DFT results

Q: What does PET-OMAD-S (machine-learned potential) give for cubic HgPt₃ [Pm3̄m] (-0.8% biaxial strain parallel to (111))?
A: The atomic volume is 15.9 Å^3/atom.